We ran r2SCAN on the (11-21) surface plane of yttrium nickel boride YNi3B2 (space group P6/mmm, #191) (spin polarization neglected) and found that its work function is 3.84 eV.

When the (1 0 0) surface plane of La-Ag-Al compound LaAgAl3 (space group I4mm, #107) is calculated with r2SCAN, the work function is 3.97 eV.

We ran r2SCAN on the (010) surface of Ga3TcN4 (space group Pmn21) and found that its work function is 4.94 eV.

When the (0001) surface of ScTi2Mo2Tc2 (space group R-3m) is calculated with r2SCAN, the work function is 3.52 eV.